formula, space group, functional, remark, heat of formation [eV/atom]
Zr6VSb2, "P-62m, #189", LDA, doubtful: it includes the strain energy of another functional's geometry, -0.48
InGa2S4, "Pm, #6", BEEF-vdW, -, -0.56
RbK3Sn2I12, "P1, #1", MACE-MPA-0 (machine-learned potential), -, -1.03
CsH2I, "Pmmn, #59", PET-OMat-S (machine-learned potential), -, -0.83
Pt6Pd2Cu, P-6m2, SevenNet-0 (machine-learned potential), -, -0.03
Ga2AlN2P, "P63mc, #186", r²SCAN, -, -0.64
ordered Sr0.75Ca0.25Ag2, "C2, #5", PET-OMAD-S (machine-learned potential), -, -0.26
Sr3Al2As4, C2/c, r²SCAN, -, -1.17
YPdGe2, "P21/m, #11", HSE, doubtful: it includes the strain energy of another functional's geometry, -0.85
LuLi5, "C2/m, #12", r2SCAN+D3(BJ)+SOC, doubtful: it includes the strain energy of another functional's geometry, 0.12
Zr3InC, "Pm-3m, #221", TM, doubtful: it includes the strain energy of another functional's geometry, -0.65
ordered Hf0.5Zr0.5N, "P-6m2, #187", r2SCAN+SOC, -, -1.88
PdPb2, "I4/mcm, #140", LDA, doubtful: it includes the strain energy of another functional's geometry, -0.21
MgHgZn2S4, R3m, GGA-PBEsol, -, -0.79
NbSn2PtTe8, "P2/m, #10", SCAN, doubtful: it includes the strain energy of another functional's geometry, -0.22
Sc2IrNi3, "R-3m, #166", LDA, -, -0.67
AgRa2ReS5O, I4mm, SCAN, doubtful: it includes the strain energy of another functional's geometry, -1.13
Ir2CoNiRh2Al8, "Imm2, #44", optB88-vdW, doubtful: it includes the strain energy of another functional's geometry, -0.79
SrCaB4C4, "I422, #97", PET-OMat-S (machine-learned potential), -, -0.33
NbTi2Te6, "C2/m, #12", SevenNet-0 (machine-learned potential), doubtful: it includes the strain energy of another functional's geometry, -0.65
CuRh5Al9, "R3, #146", r²SCAN, -, -0.82
Co8Pt3, "C2/m, #12", r2SCAN+rVV10, doubtful: it includes the strain energy of another functional's geometry, -0.08
Hf2Nb2SeS3Te4, "P1, #1", vdW-DF3-opt1, doubtful: it includes the strain energy of another functional's geometry, -0.97
NaSr4B3N6, "Im-3m, #229", WC, doubtful: it includes the strain energy of another functional's geometry, -1.14